Calculated properties

Q: What does r2SCAN give for TlIn3S5 (C2/m, No. 12)?
A: The bulk/shear modulus ratio is 2.26, the compressional wave velocity is 3.34 km s⁻¹, the shear-wave speed cs is 1.77 km s⁻¹, the Debye sound velocity vD is 1.97 km s⁻¹, the θ_Debye is 203 K and the κL,min is 0.46 W/m·K.

Q: What does r2SCAN+rVV10 give for La4BiSb2 (I-42d) (remark: metallic, and in good metals electrons carry most of the heat)?
A: The bulk/shear modulus ratio is 1.70, the compressional wave velocity is 3.45 km s⁻¹, the shear-wave speed cs is 1.98 km s⁻¹, the Debye sound velocity vD is 2.20 km s⁻¹, the θ_Debye is 204 K and the κL,min is 0.40 W/m·K.

Task: estimate the r2SCAN result for Ta2Mo (I4/mmm, No. 139) (remark: metallic, and in good metals electrons carry most of the heat).
Answer: bulk/shear modulus ratio 3.87, compressional wave velocity 4.50 km s⁻¹, shear-wave speed cs 1.97 km s⁻¹, Debye sound velocity vD 2.23 km s⁻¹, θ_Debye 258 K and κL,min 0.71 W/m·K

Q: What does r2SCAN give for ReP3 (Pnma, No. 62)?
A: The bulk/shear modulus ratio is 1.31, the compressional wave velocity is 7.02 km s⁻¹, the shear-wave speed cs is 4.32 km s⁻¹, the Debye sound velocity vD is 4.77 km s⁻¹, the θ_Debye is 569 K and the κL,min is 1.4 W/m·K.

Q: What does r2SCAN give for Fe2Ni5Pt4 (C2/m, No. 12) (remark: metallic, and in good metals electrons carry most of the heat)?
A: The bulk/shear modulus ratio is 2.70, the compressional wave velocity is 4.86 km s⁻¹, the shear-wave speed cs is 2.42 km s⁻¹, the Debye sound velocity vD is 2.72 km s⁻¹, the θ_Debye is 346 K and the κL,min is 0.99 W/m·K.

Q: What does r2SCAN+U give for CuCoF7 (Imma, No. 74)?
A: The bulk/shear modulus ratio is 1.48, the compressional wave velocity is 4.13 km s⁻¹, the shear-wave speed cs is 2.47 km s⁻¹, the Debye sound velocity vD is 2.73 km s⁻¹, the θ_Debye is 347 K and the κL,min is 0.92 W/m·K.

Task: estimate the r2SCAN result for Mg5RhAu (P4/mmm, No. 123) (remark: metallic, and in good metals electrons carry most of the heat).
Answer: bulk/shear modulus ratio 2.52, compressional wave velocity 4.45 km s⁻¹, shear-wave speed cs 2.27 km s⁻¹, Debye sound velocity vD 2.54 km s⁻¹, θ_Debye 283 K and κL,min 0.70 W/m·K

Q: What does r2SCAN give for Nb5Mn (P4/mmm) (remark: metallic, and in good metals electrons carry most of the heat)?
A: The bulk/shear modulus ratio is 5.39, the compressional wave velocity is 4.64 km s⁻¹, the shear-wave speed cs is 1.79 km s⁻¹, the Debye sound velocity vD is 2.03 km s⁻¹, the θ_Debye is 234 K and the κL,min is 0.69 W/m·K.

Q: What does r2SCAN give for TiNiCu (I4mm, No. 107) (remark: metallic, and in good metals electrons carry most of the heat)?
A: The bulk/shear modulus ratio is 2.61, the compressional wave velocity is 5.95 km s⁻¹, the shear-wave speed cs is 3.00 km s⁻¹, the Debye sound velocity vD is 3.36 km s⁻¹, the θ_Debye is 430 K and the κL,min is 1.2 W/m·K.

Q: What does r2SCAN give for WMoNiB2 (Imm2, No. 44) (remark: metallic, and in good metals electrons carry most of the heat)?
A: The bulk/shear modulus ratio is 1.63, the compressional wave velocity is 7.17 km s⁻¹, the shear-wave speed cs is 4.16 km s⁻¹, the Debye sound velocity vD is 4.62 km s⁻¹, the θ_Debye is 634 K and the κL,min is 1.8 W/m·K.

Q: What does r2SCAN give for Ti6ZnIn (Pm-3, No. 200) (remark: metallic, and in good metals electrons carry most of the heat)?
A: The bulk/shear modulus ratio is 1.58, the compressional wave velocity is 5.93 km s⁻¹, the shear-wave speed cs is 3.47 km s⁻¹, the Debye sound velocity vD is 3.85 km s⁻¹, the θ_Debye is 446 K and the κL,min is 1.1 W/m·K.

Task: estimate the r2SCAN result for Y4ScMg3 (P4/mmm, No. 123) (remark: metallic, and in good metals electrons carry most of the heat).
Answer: bulk/shear modulus ratio 1.80, compressional wave velocity 4.62 km s⁻¹, shear-wave speed cs 2.61 km s⁻¹, Debye sound velocity vD 2.90 km s⁻¹, θ_Debye 284 K and κL,min 0.59 W/m·K

Task: estimate the r2SCAN result for Sc2CuAs (P21/m, No. 11) (remark: metallic, and in good metals electrons carry most of the heat).
Answer: bulk/shear modulus ratio 1.73, compressional wave velocity 5.82 km s⁻¹, shear-wave speed cs 3.32 km s⁻¹, Debye sound velocity vD 3.69 km s⁻¹, θ_Debye 417 K and κL,min 1.0 W/m·K

Task: estimate the r2SCAN result for Ta5In (Cmmm) (remark: metallic, and in good metals electrons carry most of the heat).
Answer: bulk/shear modulus ratio 2.75, compressional wave velocity 4.20 km s⁻¹, shear-wave speed cs 2.08 km s⁻¹, Debye sound velocity vD 2.33 km s⁻¹, θ_Debye 263 K and κL,min 0.67 W/m·K

Q: What does r2SCAN give for Hf6InSn (Pm-3, No. 200) (remark: metallic, and in good metals electrons carry most of the heat)?
A: The bulk/shear modulus ratio is 2.07, the compressional wave velocity is 3.87 km s⁻¹, the shear-wave speed cs is 2.10 km s⁻¹, the Debye sound velocity vD is 2.34 km s⁻¹, the θ_Debye is 250 K and the κL,min is 0.58 W/m·K.

Task: estimate the r2SCAN+rVV10 result for digallium pentatelluride (Ga2Te5) (C2/m, No. 12).
Answer: bulk/shear modulus ratio 1.50, compressional wave velocity 2.64 km s⁻¹, shear-wave speed cs 1.57 km s⁻¹, Debye sound velocity vD 1.74 km s⁻¹, θ_Debye 163 K and κL,min 0.32 W/m·K